{"compound": "gray tin (Sn)", "system": "neutral Li in an interstitial position, relative to the pure elements, supercell of 32 atoms", "method": "DFT-PBEsol", "E_form [eV]": -0.34}
{"compound": "KNbO₃", "space_group": "No. 6", "system": "neutral Li in an interstitial position, relative to the pure elements, supercell of 30 atoms", "method": "DFT-PBEsol", "remark": "doubtful: a reported test of magnetic order or of stability may not show what is said of it", "E_form [eV]": -0.63}
{"compound": "L12 La3In", "space_group": "Pm-3m", "system": "neutral In vacancy, 32-atom cell, In-rich", "method": "DFT-PBEsol", "remark": "doubtful", "E_form [eV]": 2.92}
{"compound": "AuCuSb", "space_group": "No. 25", "system": "neutral Sb self-interstitial, relative to the pure elements, supercell of 24 atoms", "method": "DFT-PBEsol", "E_form [eV]": 2.57}
{"compound": "WMoSi4", "space_group": "P2", "system": "neutral Mo vacancy (site 1 of 3), 36-atom cell, from the pure elements", "method": "DFT-PBEsol", "E_form [eV]": 3.03}
{"compound": "dhcp Al", "system": "neutral lattice vacancy (site 1 of 2), relative to the pure elements, supercell of 48 atoms", "method": "PET-MAD-S 1.6 (machine-learned potential)", "E_form [eV]": 0.63}
{"compound": "GeSi₃O₈", "space_group": "No. 65", "system": "neutral He in an interstitial position, relative to the pure elements, supercell of 24 atoms", "method": "DFT-PBEsol", "E_form [eV]": 2.89}
{"compound": "Ga₂AlPAs₂", "space_group": "No. 44", "system": "neutral P vacancy, relative to the pure elements, supercell of 30 atoms", "method": "MACE-MPA-0 (machine-learned potential)", "E_form [eV]": 3.12}
{"compound": "Cd₅Zn₅S₂Te₈", "space_group": "No. 1", "system": "neutral Cd vacancy (site 4 of 5), relative to the pure elements, supercell of 40 atoms", "method": "DFT (r2SCAN)", "E_form [eV]": 2.52}
{"compound": "costibite (CoSbS)", "system": "neutral Sb-on-Co antisite, relative to the pure elements, supercell of 24 atoms", "method": "DFT (r2SCAN)", "remark": "doubtful: it includes the strain energy of another functional's geometry", "E_form [eV]": 4.63}
{"compound": "δ3-MoN", "system": "neutral N vacancy (site 2 of 2), nitrogen-rich, 32 atoms/cell", "method": "DFT (r2SCAN)", "E_form [eV]": 2.29}
{"compound": "Nb", "space_group": "No. 139", "system": "neutral Nb self-interstitial, (001) biaxial strain ε = +1.5%, 32-atom cell, relative to the pure elements", "method": "GFN1-xTB (tight binding)", "E_form [eV]": 4.90}
{"compound": "Co₂NiSi₆", "space_group": "No. 164", "system": "neutral Ni vacancy, relative to the pure elements, supercell of 36 atoms", "method": "DFT-PBE", "E_form [eV]": 2.46}
{"compound": "In₄AlAs₅", "space_group": "No. 8", "system": "neutral In vacancy (site 1 of 4), relative to the pure elements, supercell of 30 atoms", "method": "SCAN", "remark": "doubtful: it includes the strain energy of another functional's geometry", "E_form [eV]": 3.64}
{"compound": "VW₂N₃", "space_group": "No. 38", "system": "neutral W vacancy (site 1 of 2), relative to the pure elements, supercell of 30 atoms", "method": "DFT-PBE", "E_form [eV]": -2.30}
{"compound": "trigonal Se", "space_group": "P3221", "system": "neutral Se vacancy, 27-atom cell, from the pure elements", "method": "DFT-PBE", "remark": "doubtful: it relaxed to a cell whose proportions differ from the given one's by over 8%", "E_form [eV]": 1.18}
{"compound": "TiNi5", "space_group": "F-43m", "system": "neutral Ti vacancy, 24-atom cell, Ni-rich", "method": "WC", "remark": "doubtful: it includes the strain energy of another functional's geometry", "E_form [eV]": 3.98}
{"compound": "GaAl₂InO₆", "space_group": "No. 146", "system": "neutral Ga-on-In antisite, relative to the pure elements, supercell of 40 atoms", "method": "DFT (r2SCAN)", "E_form [eV]": -0.72}
{"compound": "SnPbTe2", "space_group": "P4/nmm", "system": "neutral Te vacancy (next to 5 Pb and 1 Sn), 32-atom cell, from the pure elements", "method": "DFT (r2SCAN)", "remark": "doubtful: it includes the strain energy of another functional's geometry", "E_form [eV]": 2.05}
{"compound": "In3PSb2", "space_group": "P3m1", "system": "neutral Sb-on-P antisite, 24-atom cell, from the pure elements", "method": "DFT-PBEsol", "remark": "doubtful: it includes the strain energy of another functional's geometry", "E_form [eV]": -0.19}
{"compound": "Hf₃GeO₈", "space_group": "No. 215", "system": "neutral Hf vacancy, relative to the pure elements, supercell of 24 atoms", "method": "SevenNet-l3i5 (machine-learned potential)", "E_form [eV]": 16.86}
{"compound": "Ga₄Al₂N₃P₃", "space_group": "No. 156", "system": "neutral P-on-N antisite (site 1 of 3), relative to the pure elements, supercell of 36 atoms", "method": "PBE+D3", "remark": "doubtful: it includes the strain energy of another functional's geometry", "E_form [eV]": 0.06}
{"compound": "HfTaNbC₃", "space_group": "No. 44", "system": "neutral Hf-on-Ta antisite, relative to the pure elements, supercell of 30 atoms", "method": "DFT-PBEsol", "E_form [eV]": -0.72}
{"compound": "AlGaN₂", "space_group": "No. 166", "system": "neutral N vacancy, relative to the pure elements, supercell of 28 atoms", "method": "MACE-MPA-0 (machine-learned potential)", "E_form [eV]": 3.29}
{"compound": "MgZn₂O₃", "space_group": "No. 156", "system": "neutral Zn-on-Mg antisite (site 1 of 2), relative to the pure elements, supercell of 36 atoms", "method": "DFT (r2SCAN)", "remark": "doubtful: it includes the strain energy of another functional's geometry", "E_form [eV]": 2.50}
{"compound": "In₂Ga₂PAs₃", "space_group": "No. 160", "system": "neutral Ga-on-In antisite (next to 3 As and 1 P), relative to the pure elements, supercell of 32 atoms", "method": "SevenNet-0 (machine-learned potential)", "E_form [eV]": -0.34}
{"compound": "Y2PdNiBi2", "space_group": "R3m", "system": "neutral Ni-on-Pd antisite, 24-atom cell, from the pure elements", "method": "DFT-PBEsol", "E_form [eV]": 0.75}
{"compound": "Si₃CGe₂", "space_group": "No. 156", "system": "neutral C-on-Ge antisite (site 1 of 2), relative to the pure elements, supercell of 24 atoms", "method": "PET-OMat-S (machine-learned potential)", "E_form [eV]": 0.40}
{"compound": "W₂MoS₆", "system": "neutral S vacancy (next to 2 Mo and 1 W) in a sheet, relative to the pure elements, supercell of 27 atoms", "method": "PET-OMat-S (machine-learned potential)", "E_form [eV]": 2.90}
{"compound": "Mg3ZnN", "space_group": "R-3m", "system": "neutral N-on-Zn antisite, 40-atom cell, from the pure elements", "method": "DFT (LDA)", "remark": "doubtful: it includes the strain energy of another functional's geometry", "E_form [eV]": -1.22}
{"compound": "Ga₂AlAs₃", "space_group": "No. 8", "system": "neutral As vacancy (next to 1 Al and 3 Ga), (001) biaxial strain ε = -1%, 30-atom cell, relative to the pure elements", "method": "PET-OMat-S (machine-learned potential)", "E_form [eV]": 2.94}
{"compound": "monoclinic HfO₂", "system": "neutral O self-interstitial, oxygen-rich, 24 atoms/cell", "method": "AM05", "remark": "doubtful: it includes the strain energy of another functional's geometry", "E_form [eV]": 1.55}